First-principles data

When gaseous NbCl4(OiPr) (name: tetrachloro(isopropoxo)niobium) is calculated with B2GP-PLYP-D3(BJ)//ωB97X-D3(BJ) (remark: not checked against measurements; the ion is at best metastable), the adiabatic IE is 9.48 eV.
We ran LAK on r2SCAN geometries on an H atom (of a hydroxyl; nearest O at 0.968 and 2.38 Å; its O has In at 2.21 Å (which has 5 O), In at 2.39 Å (5 O), In at 2.41 Å (5 O)) at interstitial H (charge -1; as a hydroxyl; nearest metals In at 2.6 Å, In at 2.7 Å, In at 2.7 Å, In at 2.7 Å and In at 2.7 Å) in amorphous oxide with a metal composition of In:Ga:Zn = 4:1:1 (remark: such values missed their lab check, which had only other elements; a learned potential made the glass; the structure isn't a minimum in HSE06; it may ionize in a larger cell; metals trap two of the electrons, and in HSE06 such forms are almost never as stable as charge +1) and found that its ²H NMR quadrupolar coupling parameter C_Q is 0.290 MHz and its electric-field-gradient (EFG) asymmetry η is 0.02.
When Ta_{Mg} in magnesium aluminum oxide spinel (space group Fd3̄m) is calculated with DD-RSH-CAM (remark: spin-orbit coupling matters here, and is left out; less sure for a partly filled d or f shell; the host's gap may be too wide), the (2+/3+) defect level above the top of the valence band is 5.01 eV, the (2+/3+) defect level below the bottom of the conduction band is 4.22 eV, the (+/2+) defect level above the top of the valence band is 5.77 eV, the (+/2+) defect level below the bottom of the conduction band is 3.46 eV, the (0/+) defect level above the top of the valence band is 7.54 eV and the donor ionization energy (0/+) is 1.69 eV.
We ran ωB97X-D3(BJ) on the reactant complex of the gas-phase protolysis RhCl3 + PH3 → Rh(PH2)Cl2 + HCl (singlet) and found that its net Hirshfeld charge on the first reactant moiety is -0.39 e.